{"formula": "orthorhombic PdAu₇", "sg": "Cmmm, orthorhombic", "case": "-3% uniaxial strain along [100], other dimensions held", "xc": "PBEsol", "remark": "doubtful", "energy relative to the unstrained cell [meV/atom]": 11.29}
{"formula": "rhombohedral CoAg₂Cu", "sg": "R3m, rhombohedral", "case": "-2% uniaxial strain along [0001]", "xc": "PET-OMat-S (machine-learned potential)", "energy relative to the unstrained cell [meV/atom]": 2.642, "uniaxial stress, positive in tension [GPa]": -2.881}
{"formula": "In2PAs", "sg": "P-4m2", "case": "+0.8% biaxial strain in the (110) plane", "xc": "LDA", "energy relative to the unstrained cell [meV/atom]": 0.856, "mean in-plane stress, positive in tension [GPa]": 0.623}
{"formula": "ZrTiS₂Se₂", "case": "isolated sheet, +0.5% uniaxial strain along a shortest lattice vector", "xc": "r2SCAN", "energy relative to the unstrained cell [meV/atom]": 0.130, "uniaxial stress, positive in tension [N/m]": 0.361}
{"formula": "rutile ZnF₂", "case": "-1.5% uniaxial strain along [001]", "xc": "PBE", "energy relative to the unstrained cell [meV/atom]": 1.068, "uniaxial stress, positive in tension [GPa]": -1.700}
{"formula": "monoclinic La₄CuAlO₈", "sg": "C2/m, monoclinic", "case": "+2.4% biaxial strain in the (010) plane, other dimensions held", "xc": "MACE-MPA-0 (machine-learned potential)", "energy relative to the unstrained cell [meV/atom]": 13.54, "mean in-plane stress, positive in tension [GPa]": 6.200}
{"formula": "Cr₃Se₄", "case": "isolated sheet, +1% uniaxial strain along a shortest lattice vector", "xc": "SevenNet-0 (machine-learned potential)", "energy relative to the unstrained cell [meV/atom]": 0.419, "uniaxial stress, positive in tension [N/m]": 0.805}
{"formula": "tetragonal AgAlTe₂", "sg": "I4̄2d, tetragonal", "case": "+2.25% biaxial strain in the (001) plane, other dimensions held", "xc": "SevenNet-l3i5+D3(BJ) (machine-learned potential)", "energy relative to the unstrained cell [meV/atom]": 9.049, "mean in-plane stress, positive in tension [GPa]": 2.032}
{"formula": "trigonal WMoS₃Se", "sg": "P3m1, trigonal", "case": "+1.6% biaxial strain in the (0001) plane", "xc": "rev-vdW-DF2", "energy relative to the unstrained cell [meV/atom]": 7.943, "mean in-plane stress, positive in tension [GPa]": 4.143}
{"formula": "trigonal SiNb₂N₃", "sg": "P3̄m1, trigonal", "case": "-3.6% biaxial strain in the (0001) plane", "xc": "SevenNet-l3i5 (machine-learned potential)", "energy relative to the unstrained cell [meV/atom]": 47.08, "mean in-plane stress, positive in tension [GPa]": -21.38}
{"formula": "Sc4AlN5", "sg": "R-3m", "case": "+1% biaxial strain in the (0001) plane", "xc": "LDA", "energy relative to the unstrained cell [meV/atom]": 3.375, "mean in-plane stress, positive in tension [GPa]": 5.148}
{"formula": "C", "case": "isolated sheet, -3% biaxial strain in its plane", "xc": "Tersoff (force field)", "energy relative to the unstrained cell [meV/atom]": 62.26, "mean in-plane stress, positive in tension [N/m]": -13.28}
{"formula": "tetragonal SiC", "sg": "I4̄m2, tetragonal", "case": "+2% biaxial strain in the (001) plane, other dimensions held", "xc": "PET-OMAD-S (machine-learned potential)", "energy relative to the unstrained cell [meV/atom]": 8.646, "mean in-plane stress, positive in tension [GPa]": 6.223}
{"formula": "trigonal ordered In₀.₂₅Ga₀.₇₅Sb", "sg": "P3m1, trigonal", "case": "+1.5% biaxial strain in the (0001) plane", "xc": "PBEsol+D3(BJ)", "energy relative to the unstrained cell [meV/atom]": 4.261, "mean in-plane stress, positive in tension [GPa]": 1.708}
{"formula": "trigonal MoSSe", "sg": "P3̄m1, trigonal", "case": "+4.5% uniaxial strain along [0001], other dimensions held", "xc": "PET-OMAD-S+D3(BJ) (machine-learned potential)", "energy relative to the unstrained cell [meV/atom]": 7.845, "uniaxial stress, positive in tension [GPa]": 2.828}
{"formula": "rhombohedral Sc₂Y₂AlN₅", "sg": "R3m, rhombohedral", "case": "+2.25% biaxial strain in the (0001) plane", "xc": "PBEsol", "energy relative to the unstrained cell [meV/atom]": 15.36, "mean in-plane stress, positive in tension [GPa]": 9.082}